DFT results

(-111)-oriented monoclinic HfO2 after surface hydroxylation (2.3 × 10¹⁴ terminal and 2.3 × 10¹⁴ bridging OH groups/cm²), N atom (bonded to 2 C and Al, and to Hf of the surface; one of 2 alike) of intact adsorbed Al(NMe2)3, adsorption density 0.76 nm⁻²
functional: PBEsol ΔSCF on r2SCAN+rVV10 geometries
remark: not checked against measurements
N 1s binding energy shift relative to N bonded to 2 C and Al in gas-phase Al(NMe2)3: -0.51 eV

bare NiSi(010), in the setting Pnma, whose b is the shortest axis, N atom (bonded to 2 C and Si) of intact adsorbed SiH2(NEt2)2, coverage 0.44 per nm²
functional: PBEsol ΔSCF on r2SCAN+rVV10 geometries
remark: not checked against measurements; the thin slab distorts; the surface is metastable, as it has a lower form
core-level N 1s binding-energy shift (relative to N bonded to 2 C and Si in gaseous SiH2(NEt2)2, after adding the adsorbate-free surface's work function): -0.15 eV

clean monoclinic ZrO2(-111) slab, N atom (bonded to 2 C and Sn; one of 2 alike) of intact adsorbed Sn(NMe2)4, adsorption density 0.75 nm⁻²
functional: PBEsol ΔSCF on r2SCAN+rVV10 geometries
remark: not checked against measurements
N 1s binding energy shift with respect to N bound to 2 C and one Sn in gas-phase TDMASn: -1.04 eV

clean amorphous Al2O3 surface, N atom (bonded to 2 H and C, and to Al of the surface) of intact adsorbed aniline, adsorption density 0.90 nm⁻²
functional: PBEsol ΔSCF on r2SCAN+rVV10 geometries
remark: not checked against measurements; one small patch, and a learned potential made the glass
N 1s binding energy shift relative to N bonded to 2 H and C in gas-phase aniline: 1.87 eV

(10-10) surface of AlN with one NH2 group bound to each outermost aluminum atom and one hydrogen atom to each outermost nitrogen atom, N atom (bonded to 2 C and Hf) of intact adsorbed Hf(NMe2)4, adsorption density 1.08 nm⁻²
functional: PBEsol ΔSCF on r2SCAN+rVV10 geometries
remark: not checked against measurements
shift of the nitrogen 1s binding energy from that of nitrogen bonded to 2 C and one Hf in tetrakis(dimethylamino)hafnium vapour: -1.75 eV

Si3N4 on polar Al0.25Ga0.75N surfaces, N atom (bonded to 4 Si at 1.75 to 1.93 Å; 2.1 Å from the defect's centre; 4.2 Å into the amorphous Si3N4 from the interface at the N face (000-1) of Al0.25Ga0.75N) at an N vacancy (charge +1; 4.0 Å into the amorphous Si3N4 from the interface at the N face (000-1) of Al0.25Ga0.75N) in a stack
functional: HSE06 ΔSCF
remark: atoms' shifts narrowly missed their lab check; one small model of the interface
ΔBE (N 1s, same atom, with defect minus without): 1.95 eV

clean (0001) surface of ruthenium, N atom (bonded to 2 C and Zr, and to Ru of the surface; one of 2 alike) of intact adsorbed ZrCp(NMe2)3, adsorption density 0.99 nm⁻²
functional: r2SCAN ΔSCF on r2SCAN+rVV10 geometries
remark: not checked against measurements; partly dissociated, with a bond stretched by over 18%
core-level N 1s binding-energy shift (relative to N bonded to 2 C and Zr in gaseous ZrCp(NMe2)3, a mean over 3 such atoms, after adding the adsorbate-free surface's work function): 0.87 eV
initial-state part of the N 1s shift (relative to N bonded to 2 C and Zr in gaseous ZrCp(NMe2)3, a mean over 3 such atoms, after adding the adsorbate-free surface's work function): 3.01 eV
final-state (screening) part of the N 1s shift (relative to N bonded to 2 C and Zr in gaseous ZrCp(NMe2)3, a mean over 3 such atoms, after adding the adsorbate-free surface's work function): -2.14 eV

hydroxylated α-cristobalite SiO2(101) (single silanols, 4.9 OH/nm²), N atom (in a molecule with no bond to the surface; bonded to 2 C and W; accepting an H bond from O; one of 2 alike) of intact adsorbed W(NtBu)2(NMe2)2, adsorption density 0.61 nm⁻²
functional: HSE06 ΔSCF on r2SCAN+rVV10 geometries
remark: not checked against measurements
ΔEB(N 1s) w.r.t. N bonded to 2 C and W in gas-phase W(NtBu)2(NMe2)2: 0.59 eV

bare TiN(100), N atom (bonded to 2 H and C, and to Ti of the surface) of intact adsorbed MeNH2, coverage 0.86 per nm²
functional: RPBE ΔSCF on r2SCAN+rVV10 geometries
remark: not checked against measurements
core-level N 1s binding-energy shift (relative to N bonded to 2 H and C in gaseous MeNH2, after adding the adsorbate-free surface's work function): -1.63 eV

zinc-blende SeZn, hydrogen interstitial defect paired with nitrogen incorporated on the selenium sublattice, charge 0, atom: N with 1 H at 1.03 Å and 3 Zn at 1.98 to 1.99 Å, part of the defect
functional: HSE06 ΔSCF on r2SCAN geometries
remark: such values missed their lab check
N 1s core-level binding energy shift relative to substitutional N on the Se site in charge state -1: 1.15 eV

Si2N2O film on the Si(001) substrate, N atom (bonded to 3 Si at 1.74 to 1.80 Å; 1.5 Å from the defect's centre; 4.6 Å into the amorphous Si2N2O from the interface) at an N vacancy (charge +1; 4.6 Å into the amorphous Si2N2O from the interface) in a stack
functional: PBEsol ΔSCF on HSE06 geometries
remark: atoms' shifts narrowly missed their lab check; one small model of the interface
N 1s XPS peak shift toward higher binding energy from the average position inside the amorphous Si2N2O before the defect is introduced: 0.54 eV
N 1s binding energy shift due to initial-state effects, relative to the line averaged over the interior of the amorphous Si2N2O before the defect is introduced: 0.80 eV
final-state contribution to the N 1s core-level shift relative to the mean line inside defect-free amorphous Si2N2O: -0.26 eV

pseudomorphic Al0.25Ga0.75N/GaN(0001), N atom (bonded to 1 Al at 1.90 Å and 3 Ga at 1.94 to 1.98 Å; 3.2 Å from the defect's centre; 1.0 Å into the Al0.25Ga0.75N from the interface at the Ga face (0001) of GaN) at an N vacancy (charge +1; 1.0 Å into the Al0.25Ga0.75N from the interface at the Ga face (0001) of GaN) in a stack
functional: PBEsol ΔSCF on HSE06 geometries
remark: atoms' shifts narrowly missed their lab check; one small model of the interface; the alloy is an ordered stand-in; includes this model's interface dipole
EB(N 1s) − ⟨EB⟩(N 1s inside defect-free GaN): 0.35 eV
N 1s core-level shift in the initial-state approximation, relative to the average for atoms inside the GaN in the absence of the defect: 0.33 eV
core-hole relaxation part of the N 1s chemical shift with respect to the mean line inside the defect-free GaN: 0.02 eV

GaN(0001) with an overlayer of Al2SiO5, N atom (bonded to 1 Si at 1.89 Å and 3 Ga at 1.95 to 1.98 Å; bonded to the added Si; 1.6 Å into the GaN from the interface at the Ga face (0001) of GaN) at a Ga dangling bond (backed by three N) with Si in place of the Ga (charge 0; 0.7 Å into the GaN from the interface at the Ga face (0001) of GaN) in a stack
functional: PBEsol ΔSCF on HSE06 geometries
remark: atoms' shifts narrowly missed their lab check; one small model of the interface
ΔBE (N 1s, same atom, with defect minus without): 0.21 eV
N 1s chemical shift due to initial-state effects, relative to the same atom in the defect-free system: 0.32 eV
final-state (screening) contribution to the N 1s binding energy shift relative to the same atom in the defect-free structure: -0.11 eV

SiO2 on polar GaN surfaces, N atom (bonded to 1 Si at 1.68 Å and 3 Ga at 1.98 to 2.04 Å; bonded to the added Si; 1.5 Å into the GaN from the interface at the Ga face (0001) of GaN) at a Ga dangling bond (backed by three N) with Si in place of the Ga (charge +2; 1.3 Å into the GaN from the interface at the Ga face (0001) of GaN) in a stack
functional: PBEsol ΔSCF on HSE06 geometries
remark: atoms' shifts narrowly missed their lab check; one small model of the interface
ΔBE (N 1s, same atom, with defect minus without): 1.86 eV
N 1s chemical shift due to initial-state effects, relative to the same atom in the defect-free system: 1.79 eV
final-state (screening) contribution to the N 1s binding energy shift relative to the same atom in the defect-free structure: 0.07 eV

hydroxylated anatase TiO2(001), with 4.7 terminal OH per nm², N atom (in C8H25N4Ti; bonded to H, 2 C and Ti; donating an H bond to O) of reacted Ti(NMe2)4 (turned into C8H25N4Ti (with H from the slab, on O)), coverage 0.78 per nm²
functional: r2SCAN ΔSCF on r2SCAN+rVV10 geometries
remark: not checked against measurements; the real surface's full reconstruction is left out; other products may be lower
shift in nitrogen 1s binding energy from that of nitrogen bonded to 2 C and Ti in gaseous tetrakis(dimethylamino)titanium: 2.75 eV
initial-state part of the N 1s shift (relative to N bonded to 2 C and Ti in gaseous Ti(NMe2)4): 3.15 eV
final-state (screening) part of the N 1s shift (relative to N bonded to 2 C and Ti in gaseous Ti(NMe2)4): -0.40 eV

unpassivated silicon (100) in the p(2×2) tilted-dimer structure, N atom (bonded to 2 H and C, and to Si of the surface) of intact adsorbed EtNH2, adsorption density 0.85 nm⁻²
functional: PBEsol ΔSCF on r2SCAN+rVV10 geometries
remark: not checked against measurements
core-level N 1s binding-energy shift (relative to N bonded to 2 H and C in gaseous EtNH2): 1.42 eV

clean (110) surface of tungsten, N atom (in H3N2; bonded to 2 H and N, and to W of the surface) of the adsorbed product of the step N2H4 → NHNH2* + H* (N2H4 dissociates at a bond to H), adsorption density 0.88 nm⁻²
functional: PBEsol ΔSCF on r2SCAN+rVV10 geometries
remark: not checked against measurements; the product may have lower forms
N 1s CLS (reference: N bonded to 2 H and N in N2H4 gas, adsorbate-free surface WF added): -0.42 eV

Al0.25Ga0.75N(0001) with an overlayer of Al2O3, N atom (bonded to 2 Al at 1.90 to 1.91 Å and 2 Ga at 1.95 to 1.97 Å; 3.2 Å from the defect's centre; 4.1 Å into the Al0.25Ga0.75N from the interface at the Ga face (0001) of Al0.25Ga0.75N) at an N vacancy (charge +1; 4.0 Å into the Al0.25Ga0.75N from the interface at the Ga face (0001) of Al0.25Ga0.75N) in a stack
functional: PBEsol ΔSCF on HSE06 geometries
remark: atoms' shifts narrowly missed their lab check; one small model of the interface; the glass has partly ordered
EB(N 1s) − ⟨EB⟩(N 1s inside defect-free Al0.25Ga0.75N): 0.22 eV
N 1s core-level shift in the initial-state approximation, relative to the average for atoms inside the Al0.25Ga0.75N in the absence of the defect: 0.18 eV
core-hole relaxation part of the N 1s chemical shift with respect to the mean line inside the defect-free Al0.25Ga0.75N: 0.04 eV

GaN(0001) with an overlayer of Al2O3, N atom (bonded to 3 Ga at 1.84 to 1.85 Å; 2.1 Å from the defect's centre; 6.1 Å into the GaN from the interface at the N face (000-1) of GaN) at a Ga vacancy (charge -3; 6.1 Å into the GaN from the interface at the Ga face (0001) of GaN) in a stack
functional: r2SCAN ΔSCF on HSE06 geometries
remark: atoms' shifts narrowly missed their lab check; one small model of the interface; the glass has partly ordered
EB(N 1s) − ⟨EB⟩(N 1s inside defect-free GaN): -2.35 eV

unpassivated germanium (100) in the p(2×2) tilted-dimer structure, N atom (in C8H24N4Ta; bonded to 2 C and Ta; N-C 1.45 to 1.46 Å, N-Ta 1.96 Å; one of 2 alike) of the adsorbed product of the step Ta(NMe2)5 → Ta(NMe2)4* + NMe2*, adsorption density 0.78 nm⁻²
functional: PBEsol ΔSCF on r2SCAN+rVV10 geometries
remark: not checked against measurements; the product may have lower forms
nitrogen 1s core-level binding-energy shift relative to N bonded to 2 C and Ta in gaseous Ta[N(CH3)2]5, mean of 5 atoms of this kind: 0.43 eV

h-BN, hydrogen interstitial defect paired with oxygen incorporated on the nitrogen sublattice, at the measured lattice, charge 0, atom: N with 3 B at 1.42 to 1.49 Å, 2.3 Å from the defect
functional: PBEsol ΔSCF on r2SCAN geometries
remark: such values missed their lab check
N 1s binding energy shift with respect to the pristine bulk: -0.52 eV

SiO2 on polar Al0.25Ga0.75N surfaces, N atom (bonded to 1 Al at 1.83 Å and 3 Ga at 1.96 to 2.06 Å; 2.8 Å from the defect's centre; 1.2 Å into the Al0.25Ga0.75N from the interface at the metal face (0001) of Al0.25Ga0.75N) at a Ga dangling bond (backed by three N) with added F (charge 0; 0.2 Å into the Al0.25Ga0.75N from the interface at the metal face (0001) of Al0.25Ga0.75N) in a stack
functional: r2SCAN ΔSCF on HSE06 geometries
remark: atoms' shifts narrowly missed their lab check; one small model of the interface
EB(N 1s) − ⟨EB⟩(N 1s inside defect-free Al0.25Ga0.75N): 0.47 eV

β-N4Si3, hafnium incorporated on the silicon sublattice paired with germanium incorporated on the silicon sublattice, charge -2, atom: N with 1 Si at 1.65 Å, 1 Hf at 1.92 Å and 1 Ge at 1.93 Å, 1.8 Å from the defect
functional: PBEsol ΔSCF on r2SCAN geometries
remark: such values missed their lab check
N 1s core-level shift relative to the same site in the perfect crystal: -2.70 eV
N 1s XPS chemical shift vs. the mean of all nitrogen sites in the defect-free crystal: -2.61 eV

Si3N4 film on the Si(001) substrate, N atom (bonded to 3 Si at 1.73 to 1.74 Å; 2.8 Å from the defect's centre; 3.7 Å into the amorphous Si3N4 from the other interface) at an N vacancy (charge 0; spin moment 1 μB; 4.3 Å into the amorphous Si3N4 from the interface) in a stack
functional: HSE06 ΔSCF
remark: atoms' shifts narrowly missed their lab check; one small model of the interface; the mean of any spin-split line
N 1s XPS peak shift toward higher binding energy from the average position inside the amorphous Si3N4 before the defect is introduced: 0.11 eV